DFT results

a C dangling bond (backed by three Si) near the interface of SiO2 on 4H-SiC(1-100), 0.4 Å into the 4H-SiC from interface 1 | HSE06 hybrid DFT (remark: one site in one model; shallow levels aren't counted) | favoured charge state with the Fermi energy at the 4H-SiC VBM 0.00 e | stable charge state at the CBM of 4H-SiC -1 e